Computed values

r2SCAN ΔSCF on r2SCAN+rVV10 geometries gives a surface Ru atom (bonded to 9 Ru, and to Si of the adsorbate; level with the adsorbate-free surface's top heavy atom) beside reacted SiMe3Cl (split into C3H9Si (on Ru) and Cl (on Ru)) on uncovered (0001) face of ruthenium (surface concentration Γ = 0.99 nm⁻²) (remark: its lab check passed, but had no case like this; other products may be lower) a core-level Ru 3d5/2 binding energy (from the Fermi level, calibrated to one measured line) of 279.55 eV, a core-level Ru 3d5/2 binding-energy shift (relative to the substrate's own line) of -0.44 eV, an initial-state part of the Ru 3d5/2 shift (relative to the substrate's own line) of -0.41 eV and a final-state (screening) part of the Ru 3d5/2 shift (relative to the substrate's own line) of -0.03 eV.